Computed values

Within transition-state theory on optB88-vdW//r²SCAN+rVV10, the reaction O-H* + HfCpCl3 → O-Hf(C5H5)Cl2* + HCl (HfCpCl3 = trichloro(cyclopentadienyl)hafnium) at a full inhibitor layer of bis(dimethylamino)dimethylsilane (bound by SiMe2(NMe2)2 + H* → SiC4H12N* + C2H7N; 2.1 per nm²) on amorphous SiO2 with 4.1×10¹⁴ OH/cm² (1.45 nm² periodic slab, gas held at 10 Pa) (remark: not checked against measurements; one patch of a glass that a learned potential made; the slab has a lower form; with estimated vibrations) is found to have a log10 of the net rate per site in s⁻¹, ignoring competing reactions (150 °C) of -4.6, a log10 of the net rate per site in s⁻¹, ignoring competing reactions (250 °C) of -4.3 and a log10 of the net rate per site in s⁻¹, ignoring competing reactions (350 °C) of -4.0.
The initial uptake of tricarbonyl(trimethylenemethane)ruthenium after the inhibitor butanal (100 Pa; a layer with a one-molecule gap in each cell wherever it stays) on Ru(0001) (bare) vs. AlN(0001) (top Al sites: 3/4 NH2, 1/4 NH3) (p_precursor = 10 Pa) was studied in transition-state theory on r²SCAN+rVV10 (no better than guessing on published processes) (remark: this method missed its lab check on sticking probabilities; first steps on ideal surfaces, not a film's selectivity; this approach missed its lab check on selectivity; uptake on AlN is rough; uptake on Ru(0001) is rough), where its log10 of the uptake rate on Ru(0001) over that on AlN (150 °C) equals 19.5, its log10 of the uptake rate on Ru(0001) over that on AlN (250 °C) equals 16.0 and its log10 of the uptake rate on Ru(0001) over that on AlN (350 °C) equals 13.5.
antipolar orthorhombic Pbca Hf0.5Zr0.5O2 (Hf16Zr16O64 SQS supercell, one configuration, matched to the polar phase's (001) plane at +3% biaxial strain, own lowest-energy orientation) was studied in PBEsol (remark: not checked against measurements), where its energy relative to the polar Pca21 film equals -23.4 meV per formula unit.
Substitutional Pd in diamond cubic elemental silicon (total spin moment of 0 μB in the 0 charge state and 1 μB in the -1 charge state) was studied in HSE06 (remark: the spin is unsure; such energies were too low in their lab check), where its vertical emission energy if radiative (electron capture at charge 0) equals 0.10 eV, its vertical photoionization energy (electron release from charge -1) equals 0.41 eV, its vertical emission energy if radiative (hole capture at charge -1) equals 0.74 eV and its vertical photoionization energy (hole release from charge 0) equals 1.04 eV.
the exit-channel complex of the gas-phase Nb(CH3)3Cl2 + AlH3 → NbH(CH3)2Cl2 + AlH2(CH3) ligand exchange (multiplicity: singlet) was studied in PBE0-D3(BJ)//ωB97X-D3(BJ) (remark: not checked against measurements), where its enthalpy at 298 K relative to the separated reactants equals -139.2 kJ/mol.
Within transition-state theory on optB88-vdW//r²SCAN+rVV10, the reaction O-H* + HfCp(NMe2)3 → O-Hf(C5H5)(NMe2)2* + HNMe2 (HfCp(NMe2)3 = (cyclopentadienyl)tris(dimethylamido)hafnium) at a full inhibitor layer of acetylacetone (enol) (bound by Hacac + OH* → C5H7O2* + H2O; 3.3 per nm²), less one molecule per cell, on amorphous HfO2 with 6.7×10¹⁴ OH/cm² (1.19 nm² periodic slab, gas held at 10 Pa) (remark: not checked against measurements; a surface atom is drawn up, over an unknown barrier; an unconfirmed saddle; one patch of a glass that a learned potential made; with estimated vibrations) is found to have a log10 of the net rate per site in s⁻¹, ignoring competing reactions (150 °C) of -10.1, a log10 of the net rate per site in s⁻¹, ignoring competing reactions (250 °C) of -9.1 and a log10 of the net rate per site in s⁻¹, ignoring competing reactions (350 °C) of -8.4.
Within r2SCAN, an O atom (bonded to 2 In, 1 Ga and 1 Zn; 2.79 Å from the defect) at an O vacancy (charge 0; the missing O was bonded to 1 In and 2 Zn; nearest metals Zn at 1.9 Å, In at 1.9 Å, Zn at 2.3 Å, Ga at 2.8 Å and Ga at 3.0 Å) in amorphous InGaZnO4 (remark: such values missed their lab check; a learned potential made the glass) is found to have a quadrupole coupling C_Q of ¹⁷O of -1.68 MHz and a field-gradient asymmetry η of 0.70.
the reaction Ni(acac)2(g) + 4 SiH3Cl(g) → NiSi2(s) + 2 SiCl2(g) + 3 C2H2(g) + 4 CO(g) + 10 H2(g) (acac: acetylacetonate) was studied in ωB97M-V with measured sublimation enthalpies and rev-vdW-DF2's formation energy of the solid (remark: this method missed its lab check), where its reaction enthalpy at 298 K equals 11.91 eV.